Computed values

Compound & Case & Theory & Remark & Greatest force pulling the NH2 back [eV/Å] & Rise of the NH2 at the greatest force [Å] & Angle of its flight from the normal (as the NH2 comes clear) [degrees] & Kinetic energy of its lateral motion (as the NH2 comes clear) [eV] & Kinetic energy of its rotation and vibration (as the NH2 comes clear) [eV] & Kinetic energy of the slab (as the NH2 comes clear) [eV] \\
\hline
rearranged NH2/NH-functionalized a-Si3N4 surface & recoil ejection of NH2 from the surface, kick along the outward normal to the group NH2 as a whole, which has 1 N-Si bond to the surface and whose N lies 0.75 Å below the highest atom, 1.16 nm² cell at 0 K, one trajectory after a recoil of 6.206 eV & r2SCAN molecular dynamics & a learned potential made the glass & 4.53 & 0.440 & 32 & 0.17 & 0.07 & 0.26 \\